compound, space group, case, method, remark, ballistic conductance (Fermi level shifted by -0.2 eV) [G₀], ballistic conductance (Fermi level shifted by -0.1 eV) [G₀], ballistic conductance (Fermi level shifted by +0.1 eV) [G₀], ballistic conductance (Fermi level shifted by +0.2 eV) [G₀]
Au (gold), No. 225, "free-standing wire, 0.48 nm across and running along [110],, 3 atoms per repeat, 300 K, current along the wire", DFT (r2SCAN), not checked against measurements, 2.94, 2.99, 3.00, 3.02
RhSi (rhodium silicide), No. 62, "free-standing wire, 0.47 nm across and running along [010],, 4 atoms per repeat, as Rh2Si2, 300 K, current along the wire", PBEsol + non-self-consistent spin-orbit coupling on rescaled r²SCAN geometries, not checked against measurements; very sensitive to the Fermi level, 1.00, 1.06, 3.48, 3.36